Formula; Space group; System; Functional; Result
RbLiGeF6; P312; -; SevenNet-l3i5 (machine-learned potential); E_f -2.79 eV atom⁻¹
(10-10) hexagonal intermetallic TaRu₅ surface; No. 189; 16.4 Å film; r2SCAN meta-GGA; "average nearest-neighbour interatomic distance 2.629 Å; height difference between the highest and lowest nuclei in the film 14.99 Å; minimum distance between any two atoms 2.489 Å"
(100) monoclinic intermetallic Ru₂Co₃ surface; No. 12; 7.2 Å film; r2SCAN meta-GGA; calculated band gap Eg 0.00 eV
tetragonal Rb₂AgCuBr₄Cl₂; No. 139; -; r2SCANh; calculated width of the largest electronic gap close to EF 2.630 eV
AgPtAu2Al4; P21; -; r2SCAN meta-GGA; "D_calc 9.940 g/cm3; average nearest-neighbour interatomic distance 2.544 Å; conventional unit-cell parameter β 90.01 degrees; average distance d_avg from Ag to the 11 nearest atoms 2.831 Å; average distance d_avg from Pt to the 11 nearest atoms 2.820 Å"
In3AlAs2Sb2; Amm2; Ge substituting for In (site 2 of 2), 1 in 12; HSE06 hybrid DFT; calculated occupied-unoccupied gap 0.000 eV
orthorhombic intermetallic Ta₈Pt; No. 69; -; SG4; average DOS within approximately ±0.4 eV of the Fermi level 0.897 states/eV per atom
Hf₃TiS₅Se₃; -; neutral Se vacancy (site 1 of 3) in a sheet, 36-atom cell; DFT (PBEsol); "separation of the outermost nuclei along the surface normal 3.226 Å; average outward relaxation of the first-neighbor shell around the defect 0.375 Å; maximum displacement of a host atom from its unrelaxed position 0.450 Å"